Simulation summary

Pd₇V₃ (No. 12) by r2SCAN meta-GGA → stiffness matrix element C44 107 GPa, stiffness matrix element C55 60.7 GPa, stiffness matrix element C66 104 GPa, stiffness matrix element C15 21.7 GPa, stiffness matrix element C25 0.6 GPa, stiffness matrix element C35 -15.5 GPa
OS₃Zr₂ (No. 12) by r2SCAN meta-GGA → stiffness matrix element C46 5.5 GPa